DFT results

## Ga₄B₃₉N₃₂(0001) slab [P3̄m1, No. 164]
r2SCAN results
work function Φ: 4.0 eV

## NiSn [P63/mmc], (11-23) surface, no spin
r2SCAN results
work function Φ: 4.5 eV

## LaSnF [P4/nmm], (111) surface
r2SCAN results
work function Φ: 2.4 eV